Computed values

## YPtGe2 (Immm), r2SCAN structure, axes a < b < c
LAK + Boltzmann transport with a constant mean free path results
remark: the same calculation in r2SCAN missed its lab check; so anisotropic that a polycrystal's value can lie far from the mean
low-field ordinary Hall constant at 295 K for a field applied along the a direction (positive if hole-like): 7.49 ×10⁻¹⁰ m³/C
ordinary Hall coefficient R_0 at 295 K in a weak field parallel to b (negative for electron-like carriers): 3.25 ×10⁻¹⁰ m³/C
ordinary part of the weak-field Hall coefficient at 295 K for H//c (R_H < 0 if electron-like): 8.60 ×10⁻¹⁰ m³/C
orientation-averaged normal Hall coefficient at 295 K (low field, negative for n-type conduction): 6.45 ×10⁻¹⁰ m³/C